According to RPBE//rev-vdW-DF2, Ir(CH2CHCH2)(CH2CHCH) on the Al/Ir-terminated (110) surface of IrAl at an initial AlCl coverage of 5.9 nm⁻² (surface cell area 1.02 nm²) (remark: the same calculation in rev-vdW-DF2 missed its lab check on clean surfaces; the layer rearranges into a higher form than its reference, and a lower one may exist; an adsorbed state may be short-lived) has a formation energy relative to Ir(s), CH4(g) and H2(g) of 10.65 eV and a ΔΔE_ads vs. clean surface (positive = weaker binding) of 3.80 eV.